DFT results

Ge at the N position (Ge_N) (next to 2 In and 4 Sc) in ordered Sc0.75In0.25N (space group Cmmm) (1 in 16) was studied in r2SCAN meta-GGA (remark: doubtful: it includes the strain energy of another functional's geometry), where its substitutional energy equals 6.66 eV.
Within MEAM (force field), Fe2Co2Ni (space group C2/m) is found to have a VRH shear modulus G of 88.07 GPa, a Hill-averaged Young's modulus of 234.0 GPa, a Poisson's ratio (Voigt–Reuss–Hill average) of 0.328, a v_L (polycrystal) of 6.420 km s⁻¹, a transverse elastic wave velocity in the polycrystal of 3.246 km s⁻¹ and a Debye temperature from elastic constants of 480.6 K.
Within GGA-PBEsol, the (010) face of pseudobrookite-type magnesium dititanate (9.8 Å film) (remark: doubtful: it includes the strain energy of another functional's geometry) is found to have a surface energy of 1.23 J/m^2.
The (001) surface of WMo2 (space group Fmmm) (19.9 Å film) was studied in GGA-PBEsol, where its surface energy equals 3.17 J/m^2.
The (100) face of ordered Hf0.5Ti0.5O2 (space group C2/m) (5.0 Å film) was studied in GGA-PBEsol, where its surface energy equals 1.28 J/m^2.
Within CHGNet 0.3.0 (machine-learned potential), the (110) surface of zinc-blende CdTe (space group F-43m) (4.6 Å film) is found to have a surface energy of 0.08 J/m^2.
A neutral Ba-site vacancy (V_Ba) in BaSrHfTiO6 (space group F-43m) (40-atom cell, from the pure elements) was studied in vdW-DF-cx (remark: doubtful: it includes the strain energy of another functional's geometry), where its energy of formation equals 9.63 eV.
A neutral Sc vacancy (site 2 of 3) in ScInN2 (space group P3m1) (36-atom cell) was studied in r2SCAN meta-GGA, where its average outward movement of the atoms coordinating the defect site equals 0.147 Å and its largest displacement of a host atom equals 0.148 Å.
A neutral Al-site vacancy (V_Al) (site 4 of 4) in ordered AlAs0.75Sb0.25 (space group Cm) (under +1.2% of biaxial strain in the (10-10) plane (on the ordered crystal's own axes), 32-atom cell) was studied in HSE06 hybrid DFT (remark: doubtful), where its theoretical widest band gap in the vicinity of the Fermi level equals 0.901 eV, its net μ_spin per cell equals 0.500 μB and its maximum atom-resolved spin moment equals 0.141 μB.
Within WC, silver pertechnetate (space group I41/a) (remark: doubtful: it includes the strain energy of another functional's geometry) is found to have a formation enthalpy of -1.07 eV per atom.
VNbC2 (space group P4/mmm) was studied in GGA-PBEsol (remark: doubtful: it includes the strain energy of another functional's geometry), where its formation enthalpy equals -0.49 eV per atom.
The (0001) face of trigonal tellurium (9.9 Å film) was studied in PBE+D3(BJ) (remark: doubtful: it includes the strain energy of another functional's geometry), where its surface energy equals 0.61 J/m^2.
A neutral Ti-site vacancy (V_Ti) (site 1 of 2) in HfTi2WSi8 (space group Pm) (24-atom cell) was studied in DFT-LDA, where its average outward movement of the atoms coordinating the defect site equals -0.092 Å and its largest displacement of a host atom equals 0.161 Å.
Within DFT-LDA, a sheet of PtSSe (space group P21/m) (1 layer) is found to have a formation enthalpy of -0.36 eV per atom.
Within PET-OMat-S (machine-learned potential), ordered Mg0.5Zn0.5O (space group P3m1) is found to have a cell volume per atom of 12.3 Å3/atom.
Within GGA-PBE, Na3SbSe3S (space group R3m) is found to have a v_L (polycrystal) of 2.694 km s⁻¹, a transverse elastic wave velocity in the polycrystal of 1.309 km s⁻¹ and a Debye temperature from elastic constants of 146.8 K.